formula	symmetry	theory	result
AgAu2Zn6	#12	DFT (r2SCAN)	E_f -0.1 eV per atom
Ca3Rh3Zn8	#71	DFT (r2SCAN)	avg. Bader charge (Ca) 1.38 e; avg. Bader charge (Rh) -0.89 e; avg. Bader charge (Zn) -0.18 e